compound & space group & system & method & remark & result \\
\hline
TiTaRu$_{2}$ & P4/mmm & neutral antisite Ti on the Ta sublattice, cell size N$_{atoms}$ = 32 & r2SCAN & doubtful & electronic DOS in a window of about ±0.4 eV centered on the Fermi energy 0.603 states/eV per atom \\
TiSn2S6 & C2/m & - & PBE+D3(BJ) & - & mean atomic volume 21.3 Å³ per atom \\
AgInSSe & R3m & (11$\bar{2}$0)-oriented surface, 5.8 Å thin film & PBEsol & - & surface energy 0.67 J/m^2 \\
chalcopyrite magnesium silicon arsenide & - & (110)-oriented surface, 4.2 Å thin film & r2SCAN & - & surface energy 0.64 J/m^2 \\
Sn$_{2}$KAsBr$_{2}$ & P$\bar{6}$m2 & (11$\bar{2}$0)-oriented surface, 4.2 Å film & PBEsol & - & calculated energy band gap 1.24 eV \\
TaNbWP3 & P3m1 & Pb substituting for Ta, 1 in 4 & SevenNet-0 (machine-learned potential) & - & substitution energy E$_{sub}$ 3.52 eV \\
HfSSe & P3m1 & Ta atom occupying a Hf lattice site, substituted fraction x = 1/9 & PBE+D3(BJ) & doubtful & total spin magnetic moment of the cell 0.434 μ_B; maximum spin magnetic moment on a single atom 0.120 μ_B \\
In2TeS & Pmn21 & - & PBE0@PBE & - & calculated minimum direct band gap 2.130 eV \\
TiMoWNiGe$_{8}$ & Pm & - & vdW-DF & - & formation energy per atom 0.08 eV atom⁻¹ \\
MoSeTe & - & isolated sheet & r2SCAN & doubtful & E$_{vac}$ − E$_{VBM}$ 5.14 eV \\
C40 tantalum digermanide & - & (0001)-oriented surface, 17.9 Å thin film & PBEsol & - & surface energy 1.98 J/m^2 \\
hcp platinum & - & Ru at a substitutional site, substituted fraction x = 1/36 & PBEsol & doubtful & electronic DOS in a window of about ±0.4 eV centered on the Fermi energy 1.575 states/eV per atom \\
Mg$_{3}$HgSTe$_{3}$ & P3m1 & - & PBEsol & - & unit-cell edge length a 4.453 Å; c 14.32 Å \\
Li$_{2}$CdZnP$_{2}$ & R3m & neutral P-site vacancy (next to 3 Cd, 4 Li and 1 Zn), 24-atom supercell, referenced to the pure elements & PBE & doubtful & defect formation energy 2.30 eV \\
NbTaSi$_{2}$ & Amm2 & - & RPBE & - & electronic DOS in a window of about ±0.2 eV centered on the Fermi energy 0.380 states/eV per atom; mean carrier speed at the Fermi energy 6.894 10⁵ m/s \\
Ga$_{2}$Al$_{3}$P$_{2}$As$_{3}$ & Cm & (010)-oriented surface, 4.0 Å thin film & SCAN & - & E$_{vac}$ − E$_{VBM}$ 5.86 eV \\